Computed values

Compound & Symmetry & Case & experiment & Theory & Remark & Theoretical band gap [eV] \\
\hline
MgZn5O6 & R3 & at 2 GPa & - & HSE06@PBE & - & 2.9 \\
Cd2SeTe & R3m & - & - & optB88-vdW & doubtful: the gap is so narrow that the bands may be crossed or inverted & 0.0 \\
Cd5HgSe6 & P-3m1 & - & - & DFT (LDA) & - & 0.0 \\
InAlN2 & Cm & +3.6% uniaxial strain along [010] & Al0.5In0.5N (alloy, wurtzite, P63mc): optical gap = 2.56 eV (film, sputtered on sapphire, degenerate n-type 10^20-10^21 cm-3, Burstein-Moss shifted) & LAK & - & 1.9 \\